Computed values

formula  system  method  remark  CBM depth below vacuum [eV]
WSSe  ultrathin sheet, biaxial in-plane strain ε = -1.6%  PBE0@PBE  doubtful  3.4